According to rev-vdW-DF2, solid Os(C10H14)(acac)2 (C10H14 has SMILES CC1=CCC2C=CCC1C2) (molecular crystal, space group P21/c, Z = 4 in the primitive cell, hypothetical structure based on the Ru analogue) has a crystal density of 1.878 g/cc and a unit-cell length along the unique axis of 14.889 angstrom. At the r2SCAN meta-GGA level, aluminum-site vanadium in rhombohedral lanthanum aluminate (R-3c) (in the q = +2 charge state) (remark: such values missed their lab check) shows an O 1s binding-energy shift from the defect-free crystal in the initial-state approximation (average of 6 atoms 1.9 Å from the defect center) of 1.27 eV. At the r2SCAN on HSE06 geometries level, Si_Hf-Y_Hf in zircon-type hafnium silicate (charge 0, spin 1/2, about Cs symmetry, nucleus: Si with 5 O at 1.72 to 1.83 Å and 1 Si at 2.51 Å, part of the defect, 2.72 Å from the atom with the most spin) (remark: a lower, rearranged state exists) shows an atomic spin population (Voronoi partitioning) of -0.002 electrons. According to HSE06 hybrid DFT, C_O-Fe_Ga in monoclinic gallium oxide (charge +3, spin 2, on the Ga site with 6 O at a mean 2.00 Å and the O site with 3 Ga at a mean 1.87 Å, about Cs symmetry, nucleus: Ga with 3 O at 1.82 to 1.91 Å, 2.64 Å from the atom with the most spin, mean of 2 alike) (remark: the isotropic part lacks core polarization) has an A_iso(⁶⁹Ga) of 3.19 MHz and a ⁶⁹Ga anisotropic hyperfine parameter b (A∥ = a + 2b) of 1.57 MHz. At the r2SCAN+rVV10//rev-vdW-DF2 level, the reaction Ni(CH2CHCH2)(Cp)* → Ni(CH2CHCH2)* + (Cp)* on Ni/Si-terminated NiSi(111) precovered with 3.5 CH3 per nm² (1.16 nm² cell) (remark: the same calculation in rev-vdW-DF2 missed its lab check on clean surfaces' barriers; the layer rearranges into a higher form than its reference, and a lower one may exist; the barrier may be far too high, as the path may not begin at the reactant's lowest pose) shows an activation energy from the adsorbed reactant of 0.76 eV. According to PBEsol ΔSCF on HSE06 geometries, a Zn atom (bonded to 3 O at 1.90 to 2.07 Å and 1 N at 2.00 Å; bonded to the added N; 1.1 Å into the amorphous InGaZnO4 from the interface) at an O vacancy with added N (charge -1; at the interface) in a stack of a-SiO2 on a-InGaZnO4 (remark: atoms' shifts narrowly missed their lab check; one small model of the interface; includes a wider rearrangement of the stack) has a Zn 2p chemical shift from the average binding energy in the bulk-like region of the amorphous InGaZnO4 in the absence of the defect of -0.38 eV, an initial-state contribution to the Zn 2p core-level shift relative to the mean line position inside defect-free amorphous InGaZnO4 of -0.20 eV and a ΔBE(Zn 2p), final-state component, w.r.t. avg. BE inside defect-free a-InGaZnO4 of -0.18 eV. According to r2SCAN on HSE06 geometries, B_C-B_C in zincblende silicon carbide (3C polytype, charge -1, spin 1/2, about C2v symmetry, nucleus: C with 4 Si at 1.88 to 1.91 Å, 3.11 Å from the atom with the most spin, mean of 2 alike) has an atomic spin population (Voronoi partitioning) of 0.050 electrons. According to HSE06 hybrid DFT, sulfur diffusing interstitially in GaP (gallium phosphide) (path: the lowest for long-range travel, charge 0) (remark: not checked against measurements) has a diffusion barrier of 0.93 eV, a migration volume (positive if pressure raises the barrier) of 2.6 Å^3, a biaxial strain sensitivity of the activation energy for migration, (001) plane, tension positive, signed minimum over orientations of -45 meV/%, a maximum ∂Em/∂ε_biax over orientations, (001) plane, tensile strain positive of 41 meV/%, a lower limit over orientations of the slope of hopping barrier versus tensile strain, uniaxial loading along [110] of -38 meV/% and a max. dE_m/dε over orientations (uniaxial stress ∥ [110], tensile ε > 0) of 78 meV/%. According to DD-PBE0 on HSE06 geometries, Au_Si-Na_i in Si (silicon) (charge -1, spin 1/2, about C1 symmetry, nucleus: Si with 4 Si at 2.36 to 2.37 Å, 3.84 Å from the atom with the most spin) (remark: the isotropic part lacks core polarization) has an A_iso(²⁹Si) of -26.1 MHz and an anisotropic ²⁹Si hyperfine constant b (A∥ = a + 2b) of -4.11 MHz. At the TASK on r2SCAN geometries level, bulk ZnSe (F-43m) in which 1.56% of the selenium sites are occupied by nitrogen (impurity density 3.4×10²⁰ cm⁻³) (periodic dopants in the neutral charge state, lattice vectors of the r2SCAN-relaxed undoped host, spin-orbit effects omitted) (remark: not checked against measurements) shows a doped-to-undoped band velocity ratio at the Fermi surface, corrected for supercell band folding of 0.96, a fraction of spectral weight remaining in the unfolded band at the Fermi surface (FS) of 96 %, a nitrogen admixture in the band at the Fermi energy of 2.4 % and a pre-doping band weight on the replaced atom at EF of 1.2 %. According to optB86b-vdW on r2SCAN geometries, the Sn_W defect in hexagonal WC (tungsten carbide) (P-6m2) (remark: not checked against measurements) has a heat of solution of tin (references: bulk Sn and bulk W) of 5.91 eV. At the r2SCAN meta-GGA level, an O atom (bonded to 1 In and 2 Zn; to 2 In and 2 Zn without the defect; 3.12 Å from the defect) at an O vacancy holding one H (charge +1; as H on metal; the missing O was bonded to 1 In and 2 Zn; nearest metals Zn at 1.8 Å, Zn at 1.9 Å, In at 2.4 Å, In at 3.4 Å and Zn at 3.5 Å) in In-Zn-O in the amorphous phase (In:Zn at. ratio 1:1) (remark: not checked against measurements; a learned potential made the glass; without the cell's charged background, about 0.2 eV higher per unit of positive charge; with the core hole its sign may differ) shows an initial-state O 1s core-level binding energy shift relative to the O average in the defect-free film of -0.04 eV and an initial-state chemical shift of the O 1s XPS binding energy from the same atom's defect-free value of -0.10 eV. At the r2SCAN+rVV10 level, the band of the antisymmetric C-H stretch of CH3 bonded to Ga (4 modes per cell) at the reacting site after the step O-SiMe3* + GaMe3 → O-GaMe2* + SiMe4 (earlier: SiMe3(NMe2) binds at O-H and loses NMe2 as HNMe2) on α-cristobalite SiO2(101) slab bearing 4.9 single silanols (≡Si-OH) per square nanometer of surface (simulation cell of 1.6 nm²) (remark: such values missed their lab check in r2SCAN+rVV10; the product may have lower forms) shows an intensity-weighted mean harmonic frequency of 3113 1/cm, a Morse-corrected vibrational frequency of 2986 1/cm and a harmonic wavenumber with deuterium substituted for hydrogen of 2303 1/cm. At the r2SCAN+rVV10 level, the band of the Ir-C stretch of CH3 bonded to Ir (one mode per cell) at the reacting site after the step SiMe3* → SiMe2* + Me* (earlier: SiMe3(NMe2) dissociates at its bond to NMe2) on bare Ir(111) (1.0 nm² cell) (remark: the product may have lower forms) shows a mean length of the bonds involved in the stretch of 2.118 angstrom and a Cartesian force constant of the bonded pair projected onto the bond axis of 7.8 eV/Å². According to RPBE//rev-vdW-DF2, Al(C2H5)3* → Al(C2H5)2* + C2H5* on Al-terminated Al3Ti(110) with 2.9 CH3CH(CH3)O nm⁻² preadsorbed (A = 1.4 nm²) (remark: an adsorbed state may be short-lived; the layer rearranges into a lower form than its reference; the reactant is unbound in this method, so this means little) has an activation energy from the adsorbed reactant of 0.59 eV. At the HSE06 hybrid DFT level, nitrogen vacancy near the Si2N2O/Si(001) interface (at a depth of 0.2 Å in the Si from interface 1) (remark: one site in one model; the defect moves or rebonds away from this site; this method missed its lab check) shows a thermodynamic transition level ε(+1/0) relative to the Si valence band maximum of 0.65 eV. At the r2SCAN meta-GGA level, B on C's site next to B on C's site in C (Fd-3m) (charge 0, D3d symmetry, atom: one of the defect's two B, with 3 C and 1 B as neighbours) shows an Einstein frequency along the stiffest axis (all other atoms fixed) of 1043 1/cm, an Einstein wavenumber along the intermediate principal axis (all other atoms fixed) of 1031 1/cm and a lowest vibrational wavenumber from the single-atom partial Hessian (all other atoms frozen) of 645 1/cm. According to PBEsol ΔSCF on r2SCAN+rVV10 geometries, an F atom (bonded to C; one of 3 alike) of intact adsorbed CF4 on clean monoclinic ZrO2(-111) surface (adsorbed at an areal density of 0.75/nm²) (remark: its lab check passed, but had no case like this) has an EB(F 1s) (adsorbate-free surface E_vac = 0, calibrated to one experimental line) of 695.00 eV. According to r2SCAN meta-GGA, calcium diffusing by the vacancy mechanism in hexagonal TiB2 (titanium diboride) (P6/mmm) (substitutional on the Ti site, paired with V_Ti) (remark: not checked against measurements; activation energies built on it missed their lab check) has an activation energy for migration within the (001) plane of 5.81 eV, an upper bound on the 3D migration barrier of 9.58 eV and a highest transition-state energy among the impurity hops, referenced to the ground-state impurity–vacancy complex of 3.52 eV. According to HSE06 on r2SCAN geometries, an H atom (neighbours Zn at 1.61 Å (which has 3 O), In at 1.86 Å (4 O); nearest O at 2.13 and 2.73 Å) at interstitial H (charge -1; as H on metal; nearest metals Zn at 1.6 Å, In at 1.9 Å, In at 3.0 Å, In at 3.4 Å and In at 3.5 Å) in amorphous phase of In-Ga-Zn-O with 3:1:1 cation stoichiometry (remark: such values missed their lab check, which had only other elements; a learned potential made the glass; usually not the lowest form at this charge) has a C_Q(²H) of 0.074 MHz and an asymmetry parameter of the nuclear quadrupole interaction of 0.37. At the harmonic transition-state theory on rev-vdW-DF2 level, *RuCl2(CO)3 decomposition to *RuCl2(CO)2 + *CO over the Al-terminated (100) facet of RuAl already covered by 13.0 H adatoms per nm² (A = 1.07 nm²) (remark: this method missed its lab check on clean surfaces' barriers; the barrier may be too high, as the path starts above the reactants' lowest state; the layer rearranges into a higher form than its reference, and a lower one may exist; any barrier to entering the layer is left out; may be too fast, as any rise to the separated fragments isn't counted) shows a log10 of the probability of reaction per impinging gas molecule at 300 °C, provided the layer does not block it of 0.0. At the HSE06 hybrid DFT level, F_i-O_i in zincblende Si0.5Ge0.5 (an ordered alloy, charge 0, spin 1/2, about Cs symmetry, nucleus: Si with 1 O at 1.62 Å, 1 F at 1.69 Å and 2 Ge at 2.37 Å, 2.85 Å from the atom with the most spin) (remark: this charge is never the stable one; sensitive to the k-mesh; the isotropic part lacks core polarization) shows a ²⁹Si principal hyperfine coupling constant (smallest in magnitude) of 1.43 MHz, an intermediate-magnitude principal value of the ²⁹Si hyperfine tensor of 16.9 MHz and a largest-magnitude principal value of the ²⁹Si hyperfine tensor of 17.3 MHz. At the RPBE on rescaled r2SCAN geometries level, the O_i–P_Ru defect pair in hexagonal Ru (ruthenium) (P63/mmc) (supercell, N_sites = 96) (remark: not checked against measurements; only an order of magnitude, with no vibrational entropy) shows a log₁₀ K_pair at 100 °C (dilute-limit equilibrium ratio of pair concentration to the product of isolated-solute concentrations, all per host atom) of 18.5 and a log₁₀ K_pair at 400 °C (dilute-limit equilibrium ratio of pair concentration to the product of isolated-solute concentrations, all per host atom) of 10.6. According to r2SCAN+rVV10 with PBEsol's Born charges and ε∞, the perovskite phase of LaLuO3 (film orientation: (110), biaxial strain: 0%, space group: P-1, axes: pseudocubic with a ≤ b, single domain, fixed strain, 0 K) (remark: not checked against measurements) has a minimum eigenvalue of the total (electronic + ionic) dielectric tensor of 26.3, a second-largest principal static dielectric constant of 29.4 and a largest principal component of the total (electronic + ionic) static dielectric tensor of 33.8.